{"compound": "Ag₄Li₂O₃", "space_group": "C2/m", "method": "PBEsol, quasi-harmonic to first order", "mean linear thermal expansivity at 300 K calculated with the PBEsol functional [10⁻⁶/K]": 17.2, "DFT-PBEsol average linear TEC in the range 300–1000 K [10⁻⁶/K]": 19.0, "PBEsol Grüneisen parameter γ at 300 K": 1.40}
{"compound": "alpha-AlLiO₂", "space_group": "R3̄m", "method": "PBEsol, quasi-harmonic to first order", "mean linear thermal expansivity at 300 K calculated with the PBEsol functional [10⁻⁶/K]": 13.1, "DFT-PBEsol average linear TEC in the range 300–1000 K [10⁻⁶/K]": 16.1, "PBEsol Grüneisen parameter γ at 300 K": 1.49, "PBEsol thermal pressure coefficient at 300 K [MPa/K]": 5.28, "observed": "AlLiO2 (phase not stated): linear thermal expansion coefficient = 12.4 10⁻⁶/K (298 to 1273 K)"}